Computed values

Crystal  Space group  Case  Method  Result
MgHgZn2TeSe3  Cm  -  HSE06  theoretical band gap 1.73 eV
Ba2Ag5LaSe5S  Cm  +1% biaxial strain in the (010) plane  r2SCAN50  theoretical band gap 4.38 eV
Mn6ZnGaSn4  P6/mmm  -  PBEsol  elastic stiffness constant C13 38.92 GPa; elastic stiffness constant C33 227.1 GPa; elastic stiffness constant C44 58.94 GPa; highest spin moment of any atom 2.444 Bohr magnetons; ν_VRH 0.238; longitudinal acoustic velocity (polycrystalline average) 4.644 km/s
Al2Ga2TiO8  C2/m  -  r²SCAN  heat of formation -2.83 eV per atom